| crystal | symmetry | case | theory | result |
|---|---|---|---|---|
| Cd2AsBr | - | nanosheet | PET-OMat-S (machine-learned potential) | lowest Γ-point phonon frequency excluding acoustic modes (imaginary reported as negative) 33.14 cm⁻¹ |
| orthorhombic MgFeCr4O8 | No. 44 | uniaxial [100] strain of +0.75% | DFT (PBEsol) | max. atomic spin moment m_s 3.532 μB |